reactant complex of the gas-phase ligand exchange NiH(tmeda)Cl + BH3 → NiH2(tmeda) + BH2Cl, triplet; tmeda: tetramethylethylenediamine by ωB97X-D3(BJ) (ωB97X-V for some structures) (remark: a ground state's spin is unsure) → entropy at 298 K and 1 bar relative to the separated reactants -154.4 J/(mol K)
the aqueous cleavage of the Si-O bond of Si(OSiH3)F2-OSiH3 (a cluster model of SiO2) by acid hydrolysis with H3O⁺, 1 further explicit water, etchant at 1 mol/L, associative path by B3LYP-D4/C-PCM (remark: this method missed its lab check; with so few waters the barrier may be far off) → Gibbs energy rise at 25 °C (between the two points that set ωB97M-V's barrier) 114.8 kJ/mol